At the TASK level, AgOF (P21/c) shows a computed excess of the least direct gap over the band gap in TASK of 0.00 eV.
At the TASK level, cadmoindite (cadmium thioindate) shows a computed excess of the least direct gap over the band gap in TASK of 0.15 eV.
At the TASK level, Al$_2$InAs$_3$ (Cc) shows a computed excess of the least direct gap over the band gap in TASK of 0.11 eV.
At the TASK level, ZnCdSi$_2$As$_4$ (I$\bar{4}$) shows a computed excess of the least direct gap over the band gap in TASK of 0.01 eV.